[r2SCAN+rVV10] SiO₂(101) (α-cristobalite, 4.9 single silanols/nm²), band of the O-H stretch of weakly hydrogen-bonded OH bonded to Si (the higher in wavenumber of 2 such; 2 modes per cell) at the reacting site before the step O-H* + BCl3 → O-BCl2* + HCl, 1.6 nm² surface cell (remark: such values missed their lab check in r2SCAN+rVV10): harmonic wavenumber (intensity-weighted mean) = 3773 cm-1, harmonic wavenumber with D in place of H = 2747 cm-1